Simulation summary

amorphous InGaZnO_x (In/Ga/Zn molar ratio 3/2/1), Zn atom (bonded to 4 O; to 5 O without the defect; 2.24 Å from the defect) at an O vacancy (charge 0; the missing O was bonded to 2 In, 1 Ga and 1 Zn; nearest metals In at 1.7 Å, Ga at 1.8 Å, Zn at 2.2 Å, In at 2.4 Å and In at 3.4 Å); HSE06 on r2SCAN geometries (remark: such values missed their lab check; a learned potential made the glass); C_Q(⁶⁷Zn): 21.1 MHz
AlN(0001) with 75% F coverage relative to the top-layer Al sites, surface F atom (bonded to Al; 0.2 Å below the adsorbate-free surface's top heavy atom; one of 3 alike) beside intact adsorbed H2O, coverage = 1.00/nm2; r2SCAN ΔSCF on r2SCAN+rVV10 geometries (remark: its lab check passed, but had no case like this; the slab has an unscreened polarization field; the slab's own field lowers the top's lines by roughly 0.55 eV against the substrate's; a bond of the surface opens); E$_{B}$(F 1s) (adsorbate-free surface E$_{vac}$ = 0, calibrated to one experimental line): 690.85 eV